At the rSCAN level, TaRhCo [P63/mmc] shows a density of states within about 0.2 eV of the Fermi level of 0.907 states/eV per atom.
At the optB88-vdW level, NbVN [P31m] shows a density of states within about 0.2 eV of the Fermi level of 0.479 states/eV per atom.
At the SCAN level, Ti3InN [Pmmm] (cell parameters taken from Zr3InN) shows a density of states within about 0.2 eV of the Fermi level of 0.796 states/eV per atom.
According to DFT-PBEsol, SrIrRhB2 [I-4m2] has a density of states within about 0.2 eV of the Fermi level of 0.146 states/eV per atom, a shear modulus (Hill average) of 71.73 GPa, a Young's modulus (Hill average) of 174.7 GPa, an elastic constant C11 of 293.6 GPa, an elastic constant C12 of 106.8 GPa and an elastic constant C13 of 28.33 GPa.
At the HISS level, LaGa2Al2 [I4/mmm] shows a density of states within about 0.2 eV of the Fermi level of 0.372 states/eV per atom.
According to DFT-r2SCAN, Al3N2As [P3m1] has a density of states within about 0.2 eV of the Fermi level of 0.162 states/eV per atom.
According to LAK, W5Al [P4/mmm] (cell parameters taken from Cr5Al) has a density of states within about 0.2 eV of the Fermi level of 0.739 states/eV per atom.
At the TM level, YCo2BSi [I4mm] shows a density of states within about 0.2 eV of the Fermi level of 0.406 states/eV per atom.
At the DFT-HSE06 level, Ti2Nb3N5 [P-6m2] shows a density of states within about 0.2 eV of the Fermi level of 0.105 states/eV per atom, a spin polarisation near the Fermi level of -73.86 % and a largest spin moment on one atom of 0.625 μB.
At the optB86b-vdW level, Nb6Cr [C2/m] (+1% strain along the [100] axis, no transverse cell relaxation) shows a density of states within about 0.2 eV of the Fermi level of 1.291 states/eV per atom.
At the DFT-r2SCAN level, Ta5Mo2 [R-3m] shows a density of states within about 0.2 eV of the Fermi level of 0.937 states/eV per atom.
At the vdW-DF-cx level, MgIr3 [Imm2] (under biaxial strain of -2.25% in the (001) plane) shows a density of states within about 0.2 eV of the Fermi level of 0.460 states/eV per atom, a mean Fermi velocity of 5.668 10⁵ m/s, an energy relative to the unstrained cell of 24.74 meV/atom and a mean in-plane stress, positive in tension of -12.72 GPa.
According to DFT-r2SCAN, Sr2TiNbO6 [I4/m] (uniaxial [110] strain of +1%) has a density of states within about 0.2 eV of the Fermi level of 0.221 states/eV per atom, an energy relative to the unstrained cell of 1.095 meV/atom and a uniaxial stress, positive in tension of 2.772 GPa.
At the DFT-PBEsol level, Ca2HfZrSb4 [P2/m] shows a density of states within about 0.2 eV of the Fermi level of 0.221 states/eV per atom.
At the DFT (LDA) level, CrNiO3 [R-3] shows a density of states within about 0.2 eV of the Fermi level of 0.604 states/eV per atom and a largest spin moment on one atom of 1.543 μB.
According to DFT-PBEsol, ordered LaP0.5Sb0.5 [P4/mmm] has a density of states within about 0.2 eV of the Fermi level of 0.116 states/eV per atom, a shear modulus (Hill average) of 37.53 GPa, a Young's modulus (Hill average) of 94.50 GPa, an elastic constant C11 of 112.9 GPa, an elastic constant C12 of 64.16 GPa and an elastic constant C13 of 18.91 GPa.
According to DFT-HSE06, HfAlSi [Fdd2] has a density of states within about 0.2 eV of the Fermi level of 0.496 states/eV per atom.
According to WC, Ti2VMoSi4 [Pmm2] has a density of states within about 0.2 eV of the Fermi level of 0.575 states/eV per atom.
According to HISS, Ru2Rh [I4/mmm] has a density of states within about 0.2 eV of the Fermi level of 0.651 states/eV per atom and a mean Fermi velocity of 7.421 10⁵ m/s.
According to DFT-r2SCAN, TaTiPd2Cu2Al2 [P-4m2] has a density of states within about 0.2 eV of the Fermi level of 0.263 states/eV per atom.
According to DFT-PBEsol, ThCr2Si2-type LaNi2As2 has a density of states within about 0.2 eV of the Fermi level of 0.425 states/eV per atom.
At the optB88-vdW level, Nb2Co [I4/mcm] shows a density of states within about 0.2 eV of the Fermi level of 0.939 states/eV per atom.
According to PBEsol+SOC, NiCo2In3 [P4/mmm] has a density of states within about 0.2 eV of the Fermi level of 0.553 states/eV per atom, a largest spin moment on one atom of 0.600 μB and a largest orbital moment on one atom, in size of 0.038 μB.
According to rev-vdW-DF2, V5Pt [Cmmm] (on the lattice of Ta5Pt) has a density of states within about 0.2 eV of the Fermi level of 1.379 states/eV per atom and a largest spin moment on one atom of 0.000 μB.